Computed values

Task: estimate the GGA-PBEsol result for the (110) surface of tetragonal TiPt2Al in P4/mmm, #123 (6.0-Å-thick slab).
Answer: surface energy per unit area 2.00 J m⁻²

Task: estimate the GGA-PBEsol result for monoclinic ZnCdHg4Se2Te4 in C2, #5 (remark: doubtful: it relaxed to a cell whose proportions differ from the given one's by over 8%).
Answer: heat of formation -0.19 eV per atom

Q: What does HISS give for the (010) surface of HgZn2SSe2 in Imm2 (6.1 Å film)?
A: The calculated Eg is 2.40 eV.

Task: estimate the MACE-MPA-0 (machine-learned potential) result for the (11-20) surface of RbLi2BiCl6 in R-3 (13.1 Å film) (remark: doubtful: the cells may differ in a second way, such as a distortion that only some of them made, so their differences needn't come from the stated change).
Answer: surface energy per unit area 0.14 J m⁻²

Task: estimate the r²SCAN result for the point defect V_Ga^0 in hexagonal CeNiGa in P-62m, #189 (supercell of 27 atoms).
Answer: average outward relaxation of the first-neighbor shell around the defect 0.027 Å and largest displacement magnitude among host-lattice atoms 0.232 Å

Task: estimate the LDA result for BaInSb in Pnma (remark: doubtful: it includes the strain energy of another functional's geometry).
Answer: heat of formation -0.74 eV per atom

Q: What does GGA-PBEsol give for the (110) surface of tetragonal Ru2Ni2Cu in I4/mmm, #139 (3.7-Å-thick slab)?
A: The surface energy per unit area is 2.76 J m⁻².

Task: estimate the GGA-PBEsol result for the (110) surface of LaYInGa in P4mm (7.8 Å film).
Answer: work function Φ 3.52 eV